Calculated properties

At the r2SCAN level, an O vacancy near the interface of orthorhombic HfO2(100) on amorphous SiO2 (1.9 Å into the amorphous SiO2 from interface 1, at a site bonded to 2 Si, Fermi level at the VBM of orthorhombic HfO2, against O2 molecules) (remark: one site in one model; the defect moves or rebonds away from this site; not converged with the cell's size; not checked against measurements) shows a ΔEf, charge state +2 of 2.09 eV.

According to harmonic transition-state theory on rev-vdW-DF2, the reaction Ni(PF3)* → Ni* + PF3* on Ni-terminated δ-Ni2Si(100) (axes b < a < c) precovered with 1.9 PF3 per nm² (A = 1.05 nm²) (remark: this method missed its lab check on clean surfaces' barriers) has a lg(k_fwd/s⁻¹) at 200 °C of 3.5, a lg(k_fwd/s⁻¹) at 300 °C of 5.1, a lg(k_fwd/s⁻¹) at 400 °C of 6.2 and a log10 kb (s⁻¹ per site, unit coverages) at 300 °C of 5.4.